YScNb3C4 (Cm) by r2SCAN meta-GGA → average distance from Sc to its 4 nearest neighbors 2.323 angstrom, average distance from Y to its 4 nearest neighbors 2.419 angstrom
Y4ScGa3C4O4 (Pm) by r2SCAN meta-GGA → average distance from Sc to its 4 nearest neighbors 2.192 angstrom, average distance from Ga to its 4 nearest neighbors 2.082 angstrom
ScInGaAl2N5 (C2221) by HSE06 hybrid DFT → average distance from Sc to its 4 nearest neighbors 2.075 angstrom
ScGa3Al2P6 (C222) by HSE06 hybrid DFT → average distance from Sc to its 4 nearest neighbors 2.531 angstrom